DFT results

With r²SCAN+SOC, we obtain for the (11-20) face of Ti2TaNbC3 (R3m) (6.2 Å slab) an electron work function of 3.50 eV.
Calculations on the (11-20) surface of Mg2Pd3Sb (P-3m1) (4.5 Å film) with DFT-PBEsol (remark: doubtful) yield an electron work function of 4.10 eV.
Calculations on the (100) face of Ag2Zn3Ga2 (C2/m) (13.0 Å slab) with r²SCAN+SOC yield an electron work function of 4.34 eV.
With HSEsol, we obtain for the (110) face of V3Mo (Cmcm) (14.6 Å slab) an electron work function of 4.07 eV.
With DFT (r2SCAN), we obtain for the (110) face of Sc3Ag2Ga4 (C2/m) (11.8 Å slab) an electron work function of 3.68 eV.
With DFT (LDA), we obtain for a (100) film of LaIr2Al2 (about 8 Å thick (on the ordered crystal's own axes), with In for the outermost Al) an electron work function of 4.15 eV.
Calculations on the (11-20) face of MgRh4Zn3 (R-3m) (8.5 Å slab) with DFT (r2SCAN) yield an electron work function of 4.64 eV.
With DFT-PBEsol, we obtain for a neutral Cu vacancy in a sheet of Cu2CrS4 (28-atom cell) an electron work function of 5.44 eV.
With hybrid DFT (HSE06), we obtain for the (110) face of AuAgCu2 (Pmmm) (6.6 Å slab) an electron work function of 4.68 eV.
Calculations on the (0001) surface of TaRh3 (R-3m) (17.7 Å film) with r²SCAN-L yield an electron work function of 4.86 eV.
Calculations on a two-dimensional structure of GaSF (R3m) (3-layer-thick film) with TASK (remark: doubtful: the k-mesh, or the interpolation on it, may be too coarse) yield an electron work function of 2.38 eV.
With PBEsol+SOC, we obtain for a two-dimensional structure of MnSnSe4 (P2/m) (thickness 1 layer) an electron work function of 5.63 eV.
Calculations on the (100) face of TiNbGe (I4/mmm) (11.2 Å slab) with hybrid DFT (HSE06) yield an electron work function of 3.91 eV.
Calculations on the (100) surface of TiPdNiAu (I-4m2) (7.7 Å film) with DFT-PBEsol yield an electron work function of 4.57 eV.
Calculations on the (110) face of Hf2PdCu (P4/mmm) (6.9 Å slab) with DFT (r2SCAN) yield an electron work function of 3.98 eV.
Calculations on a sheet of Ta2Mo3S5Se5 (Cm) (2 layers) with HISS (remark: doubtful) yield an electron work function of 5.91 eV.
With r²SCAN+rVV10, we obtain for the (001) surface of Sr2TcO4 (I4/mmm) (6.4 Å film) an electron work function of 1.99 eV.
Calculations on the (100) face of CaCo2BP (I4mm) (7.2 Å slab) with hybrid DFT (HSE06) yield an electron work function of 4.07 eV.
With HSE12s, we obtain for the (001) face of Zr4NbC4 (I4/m) (4.7 Å slab) an electron work function of 3.29 eV.
Calculations on the (110) face of CuZnBi (F-43m) (8.7 Å slab) with DFT (r2SCAN) (remark: doubtful) yield an electron work function of 3.78 eV.
Calculations on the (100) face of B5As3Sb2 (C2) (3.9 Å slab) with hybrid DFT (HSE06) (remark: doubtful) yield an electron work function of 4.69 eV.
With DFT-PBEsol, we obtain for the (110) surface of TiHfCN (P4/mmm) (4.4 Å film) an electron work function of 2.91 eV.
Calculations on a slab cut parallel to the (110) plane of PtAl (film thickness ~9 Å) with DFT (LDA) yield an electron work function of 4.94 eV.
Calculations on the (010) face of ScTa2Ru (Immm) (4.5 Å slab) with DFT (r2SCAN) yield an electron work function of 4.09 eV.
With SOGGA, we obtain for the (001) face of Y4RhNi (C2/c) (10.1 Å slab) an electron work function of 2.94 eV.
Calculations on the (101) face of Sc3Au2Cu (P4/mmm) (6.3 Å slab) with hybrid DFT (HSE06) yield an electron work function of 3.40 eV.
With BEEF-vdW, we obtain for a two-dimensional structure of HfSTe (P2/m) (4-layer-thick film) an electron work function of 5.20 eV.
Calculations on the (010) surface of Sc2RuGeSi (C2/m) (8.1 Å film) with HISS yield an electron work function of 4.11 eV.
Calculations on the (11-20) surface of Pd2Ni2AgIn5 (P3m1) (4.4 Å film) with r²SCAN+rVV10 yield an electron work function of 4.46 eV.
Calculations on the (001) face of VPd2NiGe2 (P-4m2) (13.3 Å slab) with hybrid DFT (HSE06) (remark: doubtful) yield an electron work function of 4.70 eV.
Calculations on the (010) surface of Sr2AuCu (P21/m) (8.9 Å film) with r²SCAN+SOC yield an electron work function of 2.74 eV.
With AM05, we obtain for a slab cut parallel to the (001) plane of ScVSb (thickness t ≈ 13 Å (ordered-cell indices), Hf substitution at the outermost Sc sites) an electron work function of 3.84 eV.